DFT results

rev-vdW-DF2 gives CH3OH on EtCp-precovered Ru(10-15) (1.8 EtCp/nm²) (1.69 nm² cell) a net Bader charge of the adsorbate of -0.03 e, a Δφ on adsorption of -0.16 eV and a top harmonic vibrational frequency of the adsorbed species of 3175 cm^-1.